PBEsol on HSE06 geometries predicts that Zn on Ga's site next to interstitial F in wurtzite GaN in P63mc (charge -1, spin 1/2, about Cs symmetry, nucleus: Ga with 4 N at 1.89 to 1.96 Å, 1.89 Å from the atom with the most spin) (remark: the isotropic part lacks core polarization) has an A_iso(⁶⁹Ga) of -84.8 MHz and a Ga-69 dipolar hyperfine constant A_dip (A∥ = A_iso + 2A_dip) of 2.21 MHz.